{"formula": "B2 ScRu", "sg": "Pm-3m", "case": "(110) surface, 18.2 Å film", "xc": "DFT (PBE)", "density of states N(E) averaged over approximately EF ± 0.2 eV [states/eV per atom]": 0.963}
{"formula": "omega-phase Ti", "case": "(10-10) surface, 14.5-Å-thick slab", "xc": "DFT (PBEsol)", "density of states N(E) averaged over approximately EF ± 0.2 eV [states/eV per atom]": 1.229}
{"formula": "HfZr2N3", "sg": "I4/mmm, No. 139", "case": "(0 0 1) surface, 6.9-Å-thick slab", "xc": "DFT (PBE)", "density of states N(E) averaged over approximately EF ± 0.2 eV [states/eV per atom]": 0.346}
{"formula": "HfIrSi2", "sg": "Pmn21, No. 31", "case": "(0 1 0) surface, 11.5-Å-thick slab", "xc": "DFT (PBEsol)", "density of states N(E) averaged over approximately EF ± 0.2 eV [states/eV per atom]": 0.403}